Simulation summary

* Ba2MgSn6 (space group P-3m1): r2SCAN G 19 GPa, Young modulus 49 GPa
* rhombohedral LaGaO3 (space group No. 167): HSE06 heat of formation -2.79 eV atom⁻¹